4H-silicon carbide in P6$_{3}$mc, Ti replacing Si complexed with a C interstitial, 4H polytype, charge -1, spin 1/2, on the quasi-cubic site of Si, about Cs symmetry, nucleus: Ti with 5 C at 1.91 to 2.09 Å, part of the defect, 1.91 Å from the atom with the most spin | PBEsol on HSE06 geometries (remark: transition-metal guests' couplings missed their lab check; the orbital term is left out, and may be large) | A$_{dip}$(⁴⁷Ti) (A∥ = A$_{iso}$ + 2A_dip) 2.66 MHz
rock-salt magnesia, Au replacing Mg, spin magnetic moments of 1 and 2 μB in charge states +2 and +1, respectively | HISS (remark: the spin is unsure; this method missed its lab check) | transition level ε(2+/+) measured from the VBM 1.84 eV | transition level ε(2+/+) measured down from the CBM 5.97 eV
H in place of one N atom 0.8 Å below the N-terminated ε-TaN(10-11) surface, H sits at the side of the vacancy, whose formation is included | r2SCAN+rVV10 on rescaled rev-vdW-DF2 geometries (remark: the same calculation in rev-vdW-DF2 missed its lab check on pure metals) | substitution energy (H taken from gaseous ½ H2, N returned to gaseous NH3 minus 3/2 H2) 1.27 eV | segregation energy relative to the equivalent site 4.8 Å below the surface (negative if this site is favored) -1.84 eV
monoclinic hafnia in P2$_{1}$/c, Ca replacing Hf complexed with a Li interstitial defect, charge 0, spin 1/2, about C1 symmetry, nucleus: Hf with 7 O at 2.05 to 2.24 Å, 2.12 Å from the atom with the most spin | DD-PBE0 on HSE06 geometries (remark: this charge is never the stable one; the isotropic part lacks core polarization) | Hf-177 isotropic HFCC -14.8 MHz | dipolar ¹⁷⁷Hf hyperfine coupling constant T (A∥ = a$_{iso}$ + 2T) -0.56 MHz
V_O–N complex near the a-ZrO$_{2}$/a-Al$_{2}$O$_{3}$ interface, d$_{int}$ = 0.1 Å (in a-Al$_{2}$O$_{3}$, from interface #1) | r2SCAN (remark: one site in one model; a metastable level in HSE06; the glass itself may hold the carrier; the same calculation in HSE06 missed its lab check) | defect level (+3/+2) above E$_{V}$ of a-ZrO$_{2}$ 0.16 eV
amorphous indium gallium oxide with an atomic In:Ga ratio of 1:1, O atom (bonded to 2 In and 1 Ga at 1.77 to 2.15 Å), quenched structure 5, no defects | HSE06 on r2SCAN geometries (remark: such values missed their lab check; a learned potential made the glass) | ¹⁷O QCC (C_Q) 5.83 MHz
Al(CH$_{3}$CH(CH$_{2}$)CH$_{3}$)Cl$_{2}$* on Al-terminated NiAl(100) | rev-vdW-DF2 | change in zero-point energy upon adsorption 0 eV | net QTAIM charge on the adsorbate -1.32 e | adsorbate-induced work function change, one adsorbate per 1.0 nm² -0.10 eV | largest harmonic frequency of the adsorbed species 3000 1/cm
amorphous phase of Na$_{2}$Si$_{2}$O$_{5}$, reaction Na-O + H2 → Na-H + H-O of one molecule with one Na-O bond, typical site, 2.23 Å Na–O bond between the attacked Na (bonded to 5 O) and the leaving O (bonded to 1 Si and 3 Na, at 97°, 97° and 134° to the bond), product side | r2SCAN+rVV10 (remark: a learned potential made the glass; other bonds change too; the attacked bond doesn't fully break) | distance between the attacked Na and the leaving O 2.43 angstrom | interatomic distance from the attacked Na center to the attacking H of the reacting molecule 2.18 angstrom | interatomic distance between the reacting molecule's attacking H and the migrating H 3.80 angstrom | distance between the leaving O and the transferred H 1.01 angstrom
quartz (silicon dioxide) in P3$_{2}$21, Sn replacing Si complexed with Zr replacing Si, charge +1, spin 1/2, about C1 symmetry, nucleus: O with 1 Si at 1.61 Å and 1 Zr at 1.89 Å, 2.55 Å from the atom with the most spin | r2SCAN on HSE06 geometries | quadrupolar coupling constant χ of oxygen-17 -2.46 MHz | net spin within the atom's Voronoi cell 0.043 electrons
Hf on Si's site near the interface of monoclinic HfO2(001) on amorphous SiO2, 1.6 Å into the amorphous SiO2 from interface 2, at a site bonded to 4 O, Fermi level at the VBM of monoclinic HfO2, against hcp Hf and Si | r2SCAN (remark: one site in one model; includes a wider rearrangement of the stack; its depth differs with its charge; not checked against measurements) | E$_{form}$(q = +1) 0.88 eV
reaction 2 Ni(PF3)4(g) + 3/2 [Al(N(CH3)2)3]2(g) → Ni2Al3(s) + 8 PF3(g) + 9 CH3NCH2(g) + 9/2 H2(g) | RPBE//rev-vdW-DF2 (remark: this method missed its lab check, putting depositions too far uphill) | ZPE-uncorrected reaction energy (electronic energies only) 11.70 eV | free energy of reaction, ΔG$_{r}$, at 200 °C and a partial pressure of 1 bar for each gas -4.03 eV | free energy of reaction, ΔG$_{r}$, at 300 °C and a partial pressure of 1 bar for each gas -6.85 eV | free energy of reaction, ΔG$_{r}$, at 400 °C and a partial pressure of 1 bar for each gas -9.65 eV
cleavage of the Ge–O bond by H$_{2}$O$_{2}$ (O–O bond retained) in water for the Ge(OH)-OGeOH cluster model of GeO, 3 additional explicit water molecules, 1 M etchant, associative mechanism | LC-ωPBE-D3(BJ)/SMD//B3LYP-D4 (remark: this method missed its lab check; no saddle was found, so a constrained structure stands in for it) | ΔG of TS1 for Ge-O bond formation at 25 °C with respect to the separate reactants 30.5 kJ mol⁻¹ | Gibbs energy of the third transition state relative to the separated reactants (Ge-O forms and Ge-O breaks, 25 °C) 31.2 kJ/mol
HF-mediated cleavage of the Si–N bond in the Si-rich SiN_x cluster Si(SiH$_{3}$)$_{2}$(NH$_{2}$)–NHSiH$_{3}$ in aqueous solution, 3 additional explicit water molecules, 1 M etchant, associative mechanism | ωB97M-V/C-PCM//B3LYP-D4 (remark: this method missed its lab check; no saddle was found, so a constrained structure stands in for it; in ωB97M-V/SMD it lies below a neighboring minimum, so is no barrier from that side) | free energy of the third transition state (Si-N bond breaking) with respect to the isolated reactants at 25 °C 1.4 kJ mol⁻¹
lone Sb ad-atom directly on GaN(10$\bar{1}$0), with no layer in between | r2SCAN+rVV10 | shortest distance to an N atom at the most stable adsorption site 2.17 angstrom | adatom z coordinate at its ground-state site, with the clean surface's topmost atom at z = 0 1.90 angstrom | Bader partial charge at the energetically preferred site 0.32 e | absolute Hirshfeld spin moment of the adatom at its most stable site 0.82 μB
wurtzite AlN in P63mc, Ca on Al's site next to Hf on Al's site, charge +1, spin 1/2, about C1 symmetry | PBEsol on HSE06 geometries | total spin population on the Al atoms 0.02 electrons | total spin population on the Ca atoms 0.05 electrons | total spin population on the Hf atoms 0.00 electrons | total spin population on the N atoms 0.94 electrons
monoclinic gallium(III) oxide, Zr replacing Ga complexed with a Ga-site vacancy, on the 4-fold O-coordinated Ga site (mean Ga–O 1.84 Å) and the 6-fold O-coordinated Ga site (mean Ga–O 2.00 Å), magnetic moment 1 μB in the -1 charge state and 0 μB in the -2 state, metastable configuration for charges -1 and -2 | HSE06 + one-dimensional multiphonon theory (remark: one charge is never the lowest (negative U); such values missed their lab check badly, and real capture can be far faster) | direct multiphonon electron capture cross-section at 300 K, charge state -1 5.4e-19 cm² | direct multiphonon electron capture cross-section at 150 K, charge state -1 8.9e-20 cm² | direct multiphonon electron capture cross-section at 450 K, charge state -1 1.6e-18 cm² | electron capture coefficient C$_{n}$ at 300 K by direct multiphonon capture, initial charge state -1 1.2e-11 cm³/s | activation energy of the electron capture cross-section near 300 K, charge state -1 0.07 eV
transition state of the gas-phase protolysis Ta((CH3)3CN)(N(CH3)2)3 + (CH3)2NNH2 → Ta(CH3N(CH3)NH)((CH3)3CN)(N(CH3)2)2 + HN(CH3)2, on the S = 0 spin surface | ωB97X-D3(BJ) | breaking tantalum–nitrogen bond distance 2.26 angstrom | Ta–N Mayer BO (bond being broken) 0.54 | breaking hydrogen–nitrogen bond distance 1.25 angstrom | H–N Mayer BO (bond being broken) 0.51 | bond-forming Ta···N distance 2.36 angstrom | Mayer bond order of the forming Ta-N bond 0.65
reaction Ru(cymene)(chd)* → Ru(cyclo[C(C(CH3)2)CHCHC(CH3)CHCH])(chd)* + H* on Ru(10-11), chd: 1,3-cyclohexadiene, cymene: p-cymene | rev-vdW-DF2 (remark: this method puts whole depositions too far uphill; an adsorbate's ring lies on the surface, and has nearly left its metal) | ΔE$_{r}$ (each adsorbed species calculated separately) -3.59 eV
cubic GaP (gallium(III) phosphide) in F$\bar{4}$3m, lattice Ga atom given an initial recoil energy, primary knock-on atom with 4 bonds to phosphorus, 0 K simulation cell of 144 atoms, launched roughly 3° off [100] and 53° from head-on toward a bonded neighbor, launch line passing 1.8 Å from the phosphorus atom 4.2 Å ahead | r2SCAN molecular dynamics | maximum displacement of the primary knock-on atom after a recoil of 18.8 eV 5.46 angstrom | maximum displacement of the primary knock-on atom after a recoil of 20.6 eV 5.59 angstrom
amorphous In-Ga-Zn oxide (In:Ga:Zn = 2:1:3), In atom (bonded to 5 O; 2.94 Å from the defect) at interstitial H (charge -1; as H on metal; nearest metals In at 1.9 Å, In at 2.5 Å, In at 2.5 Å, Zn at 2.5 Å and Ga at 2.7 Å) | HSE06 on r2SCAN geometries (remark: such values missed their lab check, which had only other elements; a learned potential made the glass; usually not the lowest form at this charge) | C_Q(¹¹⁵In) 420 MHz
dissociation of one CH$_{3}$CH(CH$_{2}$)CH$_{3}$ ligand from adsorbed Al(CH$_{3}$CH(CH$_{2}$)CH$_{3}$)3, giving Al(CH$_{3}$CH(CH$_{2}$)CH$_{3}$)2* and CH$_{3}$CH(CH$_{2}$)CH$_{3}$*, on Al/Sc-terminated Al$_{3}$Sc(111) at a Br precoverage of 6.9 nm⁻², supercell area of 2.03 nm² | rev-vdW-DF2 | Al-C bond length in the transition state (breaking bond) 2.33 angstrom | magnitude of the TS imaginary frequency with the slab atoms held fixed 339 1/cm | net adsorbate charge at the transition state from Bader analysis 0.13 e | ΔZPE‡ (forward) 0.01 eV
dissociation of adsorbed CH$_{3}$C(CH)(O)O into adsorbed CH$_{3}$C(C)(O)O and H on Ir(100) | rev-vdW-DF2 (remark: this method missed its lab check) | forward activation barrier from the adsorbed reactant 0.77 eV
amorphous indium zinc oxide with an atomic In:Zn ratio of 5:1, In atom (bonded to 5 O at 2.10 to 2.21 Å), quenched structure 6, no defects | r2SCAN (remark: such values missed their lab check, which had only other elements; a learned potential made the glass) | C_Q(¹¹⁵In) 132 MHz | η$_{Q}$ 0.68
gaseous Ru(OH)F4 | r2SCAN-D4//ωB97X-D3(BJ) | doublet-minus-quartet energy 39.9 kJ mol⁻¹